Simulation summary

Mo3Al in Pm-3n, Mg_Mo by r2SCAN -> relaxation volume in a 216-site supercell 3.3 Å3, shortest defect–Mo distance 2.56 Å, Q_Bader(Mg), defect atom 1.57 e
gas-phase complex formed between MoCl5 and Si(OH)(NH2)3 before they react to yield Mo(OSi(NH2)3)Cl4 and HCl, doublet; second reactant: a molecular model of a silanol on nitride; surface modeled: silicon nitride by ωB97M-V//ωB97X-D3(BJ) (remark: not checked against measurements) -> relative enthalpy ΔH at 298 K (isolated reactants taken as zero) -78.8 kJ/mol
α-cristobalite SiO2(101) with a surface NH2 density of 4.9 nm⁻², band of the symmetric N-H stretch of weakly hydrogen-bonded NH2 bonded to Si (one mode per cell) at the reacting site before the step N-H* + SiMe3(NMe2) → N-SiMe3* + HNMe2, slab model with a cell area of 1.6 nm² by rev-vdW-DF2 (remark: one of several forms of this termination) -> average bond length for the stretching mode 1.026 Å
HNMe2 adsorbed on bare Cu(111), coverage 1.14 per nm², intact by rev-vdW-DF2 (remark: the same calculation in r2SCAN+rVV10 missed its lab check) -> adsorption energy, defined as E(adsorbate/surface) − E(surface) − E(free adsorbate) -0.87 eV
mono-Cl-terminated Si(100)-(2×1) (one Cl bonded to each dimer atom), etch step (*O)2(*SiCl)SiCl + HCl(g) → (*O)2SiCl2 + *SiHCl (HCl breaking the Si-Si dimer bond; O inserted in two of its back bonds), in-plane supercell area: 1.18 nm2 by r2SCAN+rVV10 (remark: this method missed its lab check on barriers) -> activation energy from the adsorbed state 1.75 eV, energy of the transition state relative to the isolated reactants 1.61 eV, reverse activation barrier, Ea,rev 2.34 eV, maximum energy climb along the reaction path, from any state to a later one 1.75 eV
amorphous In-Ga-Zn-O (In:Ga:Zn = 1:1:2), O atom (bonded to 1 In and 3 Zn; 2.66 Å from the defect) at an O vacancy holding two H (charge 0; as two H on metals; the missing O was bonded to 2 In and 2 Zn; nearest metals Zn at 1.8 Å, In at 2.2 Å, In at 2.4 Å, Zn at 3.0 Å and Ga at 3.4 Å) by r2SCAN (remark: not checked against measurements; a learned potential made the glass; with the core hole its sign may differ) -> initial-state chemical shift of the O 1s binding energy from its mean in the defect-free film 0.22 eV, initial-state oxygen 1s core-electron binding energy minus that of the same atom without the defect -0.19 eV
a-Al2O3 with a surface OH coverage of 7.2 per nm², Mo(CO)6 adsorbed on a full inhibitor layer of (dimethylamino)trimethylsilane (bound by SiMe3(NMe2) + H* → SiC3H9* + C2H7N; 2.7 per nm²), supercell area 1.11 nm², p_gas = 10 Pa by transition-state theory on optB88-vdW//r2SCAN+rVV10 (remark: not checked against measurements; one patch of a glass that a learned potential made; the slab has a lower form; with estimated vibrations) -> log10 θ_mol,eq (fractional, non-reactive) at 250 °C -5.4
gas-phase ion-pair formation e⁻ + MoO(acac) → MoO⁺ + acac⁻ + e⁻, acac: acetylacetonato by PBE0-D3(BJ)//ωB97X-D3(BJ) (remark: not checked against measurements; a ground state's spin is unsure) -> thermochemical threshold at 0 K 9.94 eV
NH3* → NH2* + H* on Rh(111) precovered with 2.0 CH2CHCH2/nm², periodic surface cell of 1.01 square nanometres by rev-vdW-DF2 (remark: not checked against measurements) -> surface reaction energy ΔE, each adsorbate in its own cell 0.00 eV
LuPtSi in Pnma, r2SCAN-relaxed structure, b < a < c by HSE06 -> ρλ along the a axis at constant λ 23.2 ×10⁻¹⁶ Ω m², resistivity–mean free path product for transport along b, constant-λ approximation 10.6 ×10⁻¹⁶ Ω m², ρλ along the c axis at constant λ 27.5 ×10⁻¹⁶ Ω m², ρλ product (constant mean free path, from the direction-averaged conductivity) 17.3 ×10⁻¹⁶ Ω m²
amorphous In-Ga-Zn-O (In:Ga:Zn = 5:1:3), Zn atom (neighbours O at 1.92, 1.99, 2.07 and 2.21 Å; H at 1.68 Å; nearest metal Zn at 2.77 Å; 1.68 Å from the defect) at interstitial H (charge -1; as H on metal; nearest metals Zn at 1.7 Å, In at 1.7 Å, Zn at 2.5 Å, In at 3.1 Å and In at 3.3 Å) by r2SCAN (remark: such values missed their lab check; a learned potential made the glass; usually not the lowest form at this charge) -> ⁶⁷Zn quadrupolar coupling constant C_Q 24.7 MHz, quadrupolar asymmetry parameter ηQ 0.51
alpha-Si3N4 in P31c, In_Si, 6c site, 4-fold coordinated by nitrogen, average site–N distance 1.74 Å by DD-RSH-CAM (remark: a charge may not be stable; this method missed its lab check on levels) -> zero-phonon line (ZPL) for electron capture at q = 0 5.93 eV, relaxation energy E_rel (electron capture, initial charge 0) 1.08 eV, mean phonon energy of the q → q − 1 electron-capture transition with q = 0 86 meV, lower limit on the Huang–Rhys factor for electron capture by a center of charge 0 12.6, classical barrier for nonradiative electron capture in the 0 charge state 5.45 eV, luminescence peak if a centre of charge 0 captures an electron radiatively 4.85 eV